compound & space group & functional & result \\
\hline
silver lanthanum tungstate & P-1 & r2SCAN & elastic constant (C45) 11.3 GPa; elastic constant (C46) -14.0 GPa; elastic constant (C56) -8.1 GPa \\
Sr2Mn2Si2C & C2/m & r2SCAN & elastic constant (C46) 4.3 GPa \\
Sr2Sc2(B2O5)(BO3)2 & P-1 & r2SCAN & elastic constant (C44) 41.5 GPa; elastic constant (C55) 62.4 GPa; elastic constant (C66) 67.4 GPa; elastic constant (C14) 14.4 GPa; elastic constant (C15) -32.9 GPa; elastic constant (C16) 11.6 GPa \\
C6H8AgBrN2 & P21/c & r²SCAN+rVV10 & elastic constant (C11) 20.1 GPa; elastic constant (C12) 13.7 GPa; elastic constant (C13) 16.6 GPa; elastic constant (C22) 20.9 GPa; elastic constant (C23) 12.3 GPa; elastic constant (C33) 27.2 GPa \\